DFT results

When the (001) surface of V6Mo2Mn (C2/m) (12.6 Å film) is calculated with HSE06 (remark: doubtful: it includes the strain energy of another functional's geometry), the surface energy is 3.22 J m-2.
When ordered ZrSe0.75S0.25 (I4mm, No. 107) is calculated with PBEsol, the computed electronic band gap is 0.00 eV.